First-principles data

HISS gives oxygen vacancy with incorporated hydrogen near the interface between amorphous HfO2 and the amorphous InGa3Zn2O8 beneath it (1.0 Å into the a-HfO2 from interface 1) (remark: one site in one model; shallow levels aren't counted; the passivant doesn't stay bonded at the defect; includes a wider rearrangement of the stack) an only stable charge state within the gap of amorphous InGa3Zn2O8 of 3 e.